* gaseous Fe(dmbd)(CO)2, name: dicarbonyl(2,3-dimethylbutadiene)iron: ωB97M-V//ωB97X-D3(BJ) (remark: a ground state's spin is unsure; spin-contaminated) change in the anion's energy on relaxing from the neutral's geometry -0.38 eV
* gaseous ScMe, name: methylscandium: ωB97M-V//ωB97X-D3(BJ) (remark: spin-contaminated) change in the anion's energy on relaxing from the neutral's geometry -0.09 eV
* gaseous InCl2(OSiH3), name: dichloro(siloxo)indium: ωB97M-V//ωB97X-D3(BJ) change in the anion's energy on relaxing from the neutral's geometry -1.37 eV
* gaseous ZrEtCl2, name: dichloro(ethyl)zirconium: ωB97M-V//ωB97X-D3(BJ) (remark: a ground state's spin is unsure) change in the anion's energy on relaxing from the neutral's geometry (the anion is rearranged) -0.47 eV
* gaseous Rh(OH), name: hydroxorhodium: ωB97M-V//ωB97X-D3(BJ) (remark: a ground state's spin is unsure; spin-contaminated; not a one-electron transition, so may not be a spectrum's first strong band) change in the anion's energy on relaxing from the neutral's geometry -0.06 eV
* gaseous CoCl, name: cobalt monochloride: ωB97M-V//ωB97X-D3(BJ) change in the anion's energy on relaxing from the neutral's geometry -0.08 eV
* gaseous TiCl2(OH), name: dichloro(hydroxo)titanium: ωB97M-V//ωB97X-D3(BJ) (remark: a structure keeps a stray imaginary mode) change in the anion's energy on relaxing from the neutral's geometry -0.42 eV
* gaseous Fe(CO)3(NMe3), name: tricarbonyl(trimethylamine)iron: ωB97M-V//ωB97X-D3(BJ) (remark: spin-contaminated) change in the anion's energy on relaxing from the neutral's geometry -0.42 eV
* gaseous Fe(CO)3(NH3), name: amminetricarbonyliron: ωB97M-V//ωB97X-D3(BJ) (remark: spin-contaminated) change in the anion's energy on relaxing from the neutral's geometry -0.33 eV
* gaseous CoBr, name: cobalt monobromide: ωB97M-V//ωB97X-D3(BJ) (remark: a ground state's spin is unsure) change in the anion's energy on relaxing from the neutral's geometry -0.09 eV
* gaseous Zn(dmae), name: (2-dimethylaminoethoxo)zinc: ωB97M-V//ωB97X-D3(BJ) change in the anion's energy on relaxing from the neutral's geometry (the anion is rearranged) -0.50 eV
* gaseous Ir(NMe2), name: (dimethylamido)iridium: ωB97M-V//ωB97X-D3(BJ) change in the anion's energy on relaxing from the neutral's geometry -0.04 eV
* gaseous Ru(EtCp)Me, name: (ethylcyclopentadienyl)(methyl)ruthenium: ωB97M-V//ωB97X-D3(BJ) (remark: a ground state's spin is unsure) change in the anion's energy on relaxing from the neutral's geometry -0.23 eV
* gaseous Co(MeCp)H, name: hydrido(methylcyclopentadienyl)cobalt: ωB97M-V//ωB97X-D3(BJ) change in the anion's energy on relaxing from the neutral's geometry -0.12 eV
* gaseous ZrS, name: zirconium monosulfide: ωB97M-V//ωB97X-D3(BJ) (remark: a ground state's spin is unsure; spin-contaminated) change in the anion's energy on relaxing from the neutral's geometry -0.08 eV
* gaseous W(CO)5(PH3), name: pentacarbonyl(phosphine)tungsten: ωB97M-V//ωB97X-D3(BJ) (remark: the ion is at best metastable) change in the anion's energy on relaxing from the neutral's geometry -0.15 eV
* gaseous Sc(NH2), name: amidoscandium: ωB97M-V//ωB97X-D3(BJ) change in the anion's energy on relaxing from the neutral's geometry -0.12 eV
* gaseous BCl2(NH3), name: amminedichloroboron: ωB97M-V//ωB97X-D3(BJ) (remark: spin-contaminated) change in the anion's energy on relaxing from the neutral's geometry (the anion is in loosely held pieces) -0.34 eV
* gaseous SnF4(CO), name: carbonyltetrafluorotin: ωB97M-V//ωB97X-D3(BJ) change in the anion's energy on relaxing from the neutral's geometry (the anion is in loosely held pieces) -1.33 eV
* gaseous Nb(NtBu)Br2, name: dibromo(tert-butylimido)niobium: ωB97M-V//ωB97X-D3(BJ) (remark: spin-contaminated) change in the anion's energy on relaxing from the neutral's geometry -0.29 eV
* gaseous Ni(OH)(Me-amd), name: (N,N'-dimethylacetamidinato)(hydroxo)nickel: ωB97M-V//ωB97X-D3(BJ) change in the anion's energy on relaxing from the neutral's geometry -0.34 eV
* gaseous PtI, name: platinum monoiodide: ωB97M-V//ωB97X-D3(BJ) change in the anion's energy on relaxing from the neutral's geometry 0.00 eV
* gaseous Cu(OH)2, name: dihydroxocopper: ωB97M-V//ωB97X-D3(BJ) change in the anion's energy on relaxing from the neutral's geometry -0.15 eV
* gaseous VCp, name: (cyclopentadienyl)vanadium: ωB97M-V//ωB97X-D3(BJ) (remark: a ground state's spin is unsure) change in the anion's energy on relaxing from the neutral's geometry 0.04 eV